First-principles data

DFT (PBEsol) predicts that monoclinic Sc5NbRu8In2 intermetallic [P2/m] (remark: without LO-TO splitting) has a maximum zone-center phonon frequency (no LO-TO splitting) of 295 cm^-1. PET-OMat-S (machine-learned potential) gives tetragonal WPt4Ir3 intermetallic [I4/mmm] an elastic stiffness constant C44 of 152.3 GPa, a Hill-averaged Poisson ratio of 0.320, a longitudinal acoustic velocity (polycrystalline average) of 4.568 km s⁻¹, a speed of sound (shear waves, polycrystal) of 2.349 km s⁻¹ and a Debye characteristic temperature from elastic data of 316.1 K. r2SCAN+D3(BJ) gives rhombohedral Pd3 S5 Se1 [R3] an average DOS within approximately ±0.2 eV of the Fermi level of 0.288 states/eV per atom. MACE-MPA-0 (machine-learned potential) predicts that monoclinic Ti2Pd7 intermetallic [C2/m] (remark: without LO-TO splitting) has a maximum zone-center phonon frequency (no LO-TO splitting) of 351 cm^-1. r2SCAN meta-GGA predicts that Sc2TiGe [Cmcm] has a B_0 of 85 GPa. DFT-LDA predicts that rhombohedral Mn1 S2 Te1 [R-3m] (ε_biax = +2% in the (0001) plane, all other strains zero) (remark: doubtful) has a magnetocrystalline anisotropy energy (MAE, easy axis positive) of -0.172 meV/atom. HSE06+BSE gives orthorhombic ordered Na0.75Li0.25S [Amm2] an E_b^exc of the direct-exciton ground state of 1.799 eV. r2SCAN meta-GGA gives monoclinic ScNb2O6 (scandium niobium oxide) [P2_1] (+1% [100] uniaxial strain) a mean atomic volume of 11.9 Å³ per atom. GAM predicts that rhombohedral Hg7 S2 Te5 [R3m] (remark: doubtful: it includes the strain energy of another functional's geometry) has a formation enthalpy of 0.04 eV per atom. DFT (PBEsol) gives triclinic Ag2BiGaSe4 (silver bismuth gallium selenide) [P-1] (ordered, space group P-1) a mean atomic volume of 25.6 Å³ per atom. r2SCAN meta-GGA gives hexagonal ScMo2B6 (scandium molybdenum boride) [P6/mmm] an elastic stiffness constant C33 of 381.5 GPa, an elastic stiffness constant C44 of 200.0 GPa, a Hill-averaged Poisson ratio of 0.209, a longitudinal acoustic velocity (polycrystalline average) of 9.304 km s⁻¹, a speed of sound (shear waves, polycrystal) of 5.644 km s⁻¹ and a Debye characteristic temperature from elastic data of 893.4 K. DFT (PBEsol) gives rhombohedral Na3Ag3Bi2 intermetallic [R-3m] a softest optical mode frequency at q = 0 (negative if unstable) of 35.45 cm^-1, an optical reflectance for 589 nm light of 61.39 %, a RI at 589 nm of 2.861, an imaginary refractive index (589 nm) of 3.838, a RI at 193 nm of 0.711 and an imaginary refractive index (193 nm) of 1.521. PBEsol+DMFT predicts that Mn2FeSn [P4/mmm] has a long-time d-shell moment in the paramagnet (maximum over sites) of 2.627 μ_B and a max. instantaneous d moment of 3.034 μ_B. DFT (PBEsol) predicts that Ag3HfF7 [R3m] has a formation enthalpy of -2.17 eV per atom. DFT (PBEsol) gives tetragonal La5Ag4Cd intermetallic [P4/mmm] (+2% isotropic strain within the (001) plane) a mean atomic volume of 27.0 Å³ per atom. r2SCAN meta-GGA predicts that monoclinic Cl1 O3 Rb1 U1 [P2_1/m] (+1% [100] uniaxial strain) has a strain energy per atom of 0.273 meV/atom and an axial stress under uniaxial loading (tensile positive) of 0.404 GPa.